Simulation summary

When an MFM capacitor at V = 0 (film: Pca21 Hf₀.₅Zr₀.₅O₂ (001), both electrodes: Mo (110)) (8-cation-plane film, ordered cation arrangement, bcc Mo electrodes strained in-plane to match the film, sharp interfaces, single domain, P referenced to the cubic fluorite phase and pointing up, O interstitial between cation planes 6 and 7 counted from the bottom, 1 per 79 Å², charge-neutral supercell) is calculated with r2SCAN+rVV10 (remark: not checked against measurements; includes a change in the film far from the defect), the formation energy of the added O (relative to O2 at 0 K, uncorrected) is -1.90 eV.